Simulation summary

Task: estimate the PBE0@PBE result for orthorhombic Au₄Li₁₂SO₁₁ (No. 38) (+1.5% uniaxial strain parallel to [010]) (remark: doubtful: the step to a band edge, which was taken from another method's bands, may not hold here).
Answer: calculated energy band gap 3.5 eV

Q: What does PBEsol give for rhombohedral PtCo₃Rh (No. 160)?
A: The volume is 12 Å^3/atom.